DFT results

Sr$_2$Rh$_4$Sn$_3$As (space group P$\bar{4}$m2) was studied in DFT-r2SCAN, where its permittivity at 633 nm (ε1) equals -5.8 and its permittivity at 633 nm (ε2) equals 12.

Y$_3$Au$_4$In$_2$ (space group Amm2) was studied in DFT-r2SCAN, where its permittivity at 633 nm (ε1) equals -2.2 and its permittivity at 633 nm (ε2) equals 21.

ScPd$_7$ (space group Fm$\bar{3}$m) was studied in DFT-r2SCAN, where its permittivity at 633 nm (ε1) equals -6.3 and its permittivity at 633 nm (ε2) equals 16.

VAs$_2$ (space group C2/m) was studied in DFT-r2SCAN, where its permittivity at 633 nm (ε1) equals 22 and its permittivity at 633 nm (ε2) equals 22.

Hf3Ni (space group Pm-3n) was studied in DFT-r2SCAN, where its permittivity at 633 nm (ε1) equals -8.9 and its permittivity at 633 nm (ε2) equals 32.

Within DFT-r2SCAN, Fe$_2$MoSi (space group P4/mmm) is found to have a permittivity at 633 nm (ε1) of 2.7 and a permittivity at 633 nm (ε2) of 29.

Sb (space group Im-3m) was studied in r2SCAN+rVV10, where its permittivity at 633 nm (ε1) equals -43 and its permittivity at 633 nm (ε2) equals 30.

Within DFT-r2SCAN, YScPtCu (space group Amm2) is found to have a permittivity at 633 nm (ε1) of -4.6 and a permittivity at 633 nm (ε2) of 11.

Pb2SbAt (space group R-3m) was studied in r2SCAN+rVV10, where its permittivity at 633 nm (ε1) equals 12 and its permittivity at 633 nm (ε2) equals 42.

Mo$_3$Rh$_3$Pt$_2$ (space group Pmmm) was studied in DFT-r2SCAN, where its permittivity at 633 nm (ε1) equals -9.7 and its permittivity at 633 nm (ε2) equals 45.

Within DFT-r2SCAN, TiRhGa$_5$ (space group P4/mmm) is found to have a permittivity at 633 nm (ε1) of 7.2 and a permittivity at 633 nm (ε2) of 20.

Within DFT-r2SCAN, C15 EuRh$_2$ is found to have a permittivity at 633 nm (ε1) of -14 and a permittivity at 633 nm (ε2) of 25.

Within DFT-r2SCAN, Nd$_3$Cu$_4$Sn$_4$ (space group Immm) is found to have a permittivity at 633 nm (ε1) of 7.6 and a permittivity at 633 nm (ε2) of 18.

Hf4GeN2 (space group Cmcm) was studied in DFT-r2SCAN, where its permittivity at 633 nm (ε1) equals 0.69 and its permittivity at 633 nm (ε2) equals 19.

Within DFT-r2SCAN, Ta$_2$CrRh (space group P4/mmm) is found to have a permittivity at 633 nm (ε1) of 2.4 and a permittivity at 633 nm (ε2) of 27.

Within DFT-r2SCAN, Sc$_2$Pt$_3$Si$_5$ (space group Ibam) is found to have a permittivity at 633 nm (ε1) of 5.8 and a permittivity at 633 nm (ε2) of 21.

HgZnF$_5$ (space group C2/c) was studied in DFT-r2SCAN, where its permittivity at 633 nm (ε1) equals 0.16 and its permittivity at 633 nm (ε2) equals 1.8.

Ag3Ga2Al2 (space group C2/m) was studied in DFT-r2SCAN, where its permittivity at 633 nm (ε1) equals -6.4 and its permittivity at 633 nm (ε2) equals 29.

Within r2SCAN+U, LaCr$_3$Ti$_4$O$_{12}$ (space group Im$\bar{3}$) is found to have a permittivity at 633 nm (ε1) of 6.4 and a permittivity at 633 nm (ε2) of 1.9.

BaRh$_2$AsP (space group Cmcm) was studied in DFT-r2SCAN, where its permittivity at 633 nm (ε1) equals 2.7 and its permittivity at 633 nm (ε2) equals 10.

SrCu$_3$ (space group P6$_3$/mmc) was studied in DFT-r2SCAN, where its permittivity at 633 nm (ε1) equals -8.2 and its permittivity at 633 nm (ε2) equals 6.6.

Within DFT-r2SCAN, TiTaNbPd (space group F$\bar{4}$3m) is found to have a permittivity at 633 nm (ε1) of 1.9 and a permittivity at 633 nm (ε2) of 37.

Within DFT-r2SCAN, BaRuGe$_3$ (space group I4mm) is found to have a permittivity at 633 nm (ε1) of -8.3 and a permittivity at 633 nm (ε2) of 16.

Y$_5$CTe$_4$ (space group I4) was studied in r2SCAN+rVV10, where its permittivity at 633 nm (ε1) equals 5.0 and its permittivity at 633 nm (ε2) equals 2.8.

Hf3AuIn2 (space group P4/mmm) was studied in DFT-r2SCAN, where its permittivity at 633 nm (ε1) equals -0.43 and its permittivity at 633 nm (ε2) equals 13.

La$_3$Pt$_{13}$B$_2$ (space group P6/mmm) was studied in DFT-r2SCAN, where its permittivity at 633 nm (ε1) equals -3.5 and its permittivity at 633 nm (ε2) equals 24.

Ni$_2$RuZnN (space group P4/mmm) was studied in DFT-r2SCAN, where its permittivity at 633 nm (ε1) equals 0.72 and its permittivity at 633 nm (ε2) equals 17.

Within DFT-r2SCAN, Nb2Ni3B2 (space group Cmmm) is found to have a permittivity at 633 nm (ε1) of -0.67 and a permittivity at 633 nm (ε2) of 25.

Within DFT-r2SCAN, V$_3$MnFe$_2$ (space group P4/mmm) is found to have a permittivity at 633 nm (ε1) of 5.2 and a permittivity at 633 nm (ε2) of 18.

Within DFT-r2SCAN, Ag2Au9Ga (space group P4/mmm) is found to have a permittivity at 633 nm (ε1) of -13 and a permittivity at 633 nm (ε2) of 5.4.

Within DFT-r2SCAN, BaIrZnGa$_2$ (space group P4/mmm) is found to have a permittivity at 633 nm (ε1) of 12 and a permittivity at 633 nm (ε2) of 12.

YRh$_3$Ga$_2$ (space group P6/mmm) was studied in DFT-r2SCAN, where its permittivity at 633 nm (ε1) equals -4.5 and its permittivity at 633 nm (ε2) equals 19.